DFT results

* α-cristobalite SiO2(101) with 4.9 single silanols per nm², band of the bend of OH bonded to Si (mixed with the Si-O stretch of OH bonded to Si; motion of the slab's own bonds; the higher in wavenumber of 2 such; 2 modes per cell) at the reacting site after the step O-SiMe3* + MoO2Cl2 → O-MoO2Cl* + SiMe3Cl (earlier: SiMe3(NMe2) binds at O-H and loses NMe2 as HNMe2), 1.6 nm² cell: r²SCAN+rVV10 (remark: not checked against measurements; the product may have lower forms) surface-normal component of the infrared intensity per cell 13 km/mol
* (0001)-oriented β-Si$_{3}$N$_{4}$ with 6.0 NH$_{2}$ and 6.0 NH surface species per nm², band of the rock of NH2 bonded to Si (mixed with the motion of the slab's own bonds; Si-N stretch of NH2 bonded to Si; the higher in wavenumber of 2 such; 5 modes per cell) at the reacting site before the step N-MoF5* + N2H4 → N-MoF4(NHNH2)* + HF (earlier: MoF6 binds at N-H and loses F as HF; one surface proton had also moved), 1.5 nm² supercell: r²SCAN+rVV10 (remark: not checked against measurements) surface-normal component of the infrared intensity per cell 35 km/mol
* aminated monoclinic HfO$_{2}$(001) with 3.8 bridging NH$_{2}$ and 3.8 bridging OH per nm², band of the symmetric Hf-N stretch of NH bonded to two Hf and Mo (mixed with the antisymmetric Hf-O stretch of O bonded to two Hf and Mo; one mode per cell) at the reacting site after the step N-H* + MoO2Cl2 → N-MoO2Cl* + HCl, 1.1 nm² supercell: rev-vdW-DF2 (remark: not checked against measurements; the product may have lower forms; less sure, as it couples to atoms that were held) surface-normal component of the infrared intensity per cell 0.8 km/mol
* adsorbate-free Si(001)-(2x1), band of the Ge-N stretch of NH2 bonded to Ge (mixed with the wag of NH2 bonded to Ge; one mode per cell) at the reacting site after the step NH3(g) → NH2* + H* (at neighbouring atoms of two dimers in one row (bare Ge and bare Ge)), 2.4 nm² supercell: PBEsol (remark: not checked against measurements; the product may have lower forms; rough, from few k-points) in-plane IR intensity per cell (x + y) 61 km/mol